## hexagonal Pr22ThOs7Tl4 [P6_3mc, no. 186]
DFT (r2SCAN) results
product of bulk resistivity and electron mean free path: 71.8 10⁻¹⁶ Ω m²
ρ_0λ along the optimal transport axis: 54.1 10⁻¹⁶ Ω m²
highest ρλ among the transport axes: 85.9 10⁻¹⁶ Ω m²
spin polarization of the current (negative for minority spin): 0.00 %

## cubic SrCaNi2H6 [Fm-3m, no. 225]
DFT (r2SCAN) results
product of bulk resistivity and electron mean free path: 13.9 10⁻¹⁶ Ω m²
ρ_0λ along the optimal transport axis: 13.9 10⁻¹⁶ Ω m²
highest ρλ among the transport axes: 13.9 10⁻¹⁶ Ω m²
spin polarization of the current (negative for minority spin): 0.00 %

## hexagonal LiCu2Sn [P6_3/mmc, no. 194]
DFT (r2SCAN) results
product of bulk resistivity and electron mean free path: 13.5 10⁻¹⁶ Ω m²
ρ_0λ along the optimal transport axis: 12.4 10⁻¹⁶ Ω m²
highest ρλ among the transport axes: 14.1 10⁻¹⁶ Ω m²
spin polarization of the current (negative for minority spin): 0.00 %

## hexagonal Tc4Os4CN [P-6m2, no. 187]
DFT (r2SCAN) results
product of bulk resistivity and electron mean free path: 8.6 10⁻¹⁶ Ω m²
ρ_0λ along the optimal transport axis: 8.2 10⁻¹⁶ Ω m²
highest ρλ among the transport axes: 9.5 10⁻¹⁶ Ω m²
spin polarization of the current (negative for minority spin): 0.00 %

## tetragonal Sr7Ru3O13 [P4/mmm, no. 123]
DFT (r2SCAN) results
product of bulk resistivity and electron mean free path: 37.8 10⁻¹⁶ Ω m²
ρ_0λ along the optimal transport axis: 25.3 10⁻¹⁶ Ω m²
spin polarization of the current (negative for minority spin): -100 %

## hexagonal Sc3P2S [P6_3/mmc, no. 194]
DFT (r2SCAN) results
product of bulk resistivity and electron mean free path: 24.8 10⁻¹⁶ Ω m²
ρ_0λ along the optimal transport axis: 17.6 10⁻¹⁶ Ω m²
highest ρλ among the transport axes: 137.2 10⁻¹⁶ Ω m²
spin polarization of the current (negative for minority spin): 0.00 %

## Mg7Si2B10 [Pmn21]
DFT (r2SCAN) results
product of bulk resistivity and electron mean free path: 20.9 10⁻¹⁶ Ω m²
ρ_0λ along the optimal transport axis: 11.8 10⁻¹⁶ Ω m²
highest ρλ among the transport axes: 103.6 10⁻¹⁶ Ω m²
spin polarization of the current (negative for minority spin): 0.00 %

## Rb2GeH2 [P-1]
DFT (r2SCAN) results
product of bulk resistivity and electron mean free path: 70.3 10⁻¹⁶ Ω m²
ρ_0λ along the optimal transport axis: 38.1 10⁻¹⁶ Ω m²
highest ρλ among the transport axes: 188.0 10⁻¹⁶ Ω m²
spin polarization of the current (negative for minority spin): 15 %